Simulation summary

With r2SCAN+rVV10, we obtain for the reaction Si2Cl6(g) → Si2Cl5* + Cl* (dissociative adsorption) at the two atoms of one dimer (bare Ge and bare Ge) on Ge(001)-(2×1) with all other surface sites capped by H (2.56 nm² cell) a length of the new Si-Ge bond in the product of 2.39 Å and a length of the new Cl-Ge bond in the product of 2.19 Å.